First-principles data

PBEsol run on CsLi3F4 (Pm-3m, cubic) finished: ε∞ (isotropic average) = 2.198, direction-averaged n(0) = 1.483, optical anisotropy Δn (ne − no) = 0.000